DFT results

According to r2SCAN meta-GGA, the nitrogen-vacancy pair (N_O–V_O) in sapphire (alumina) (defect charge +3, C2 point symmetry) has a d(N–O) at the defect of 1.557 angstrom and a net spin magnetic moment of 0 μB. At the HSE06 at r²SCAN's lattice level, Ga on Hf's site next to N on O's site in HfZrO4 (space group Pc) (polar orthorhombic phase, Hf and Zr in alternate (001) planes, charge +1, at a 3-fold site of O, C1 symmetry) shows a d(N–O) at the defect of 1.370 angstrom.